First-principles data

* HfNb2Mo (space group P4/mmm): r²SCAN density of states at the Fermi level 1.19 per eV per atom
* Sr2Cu2Au (space group C2/m, No. 12): r²SCAN density of states at the Fermi level 0.43 per eV per atom
* V2W2Cr (space group C2/m, No. 12): r²SCAN density of states at the Fermi level 0.56 per eV per atom
* Hf6Zn5Ga (space group Immm, No. 71): r²SCAN density of states at the Fermi level 0.41 per eV per atom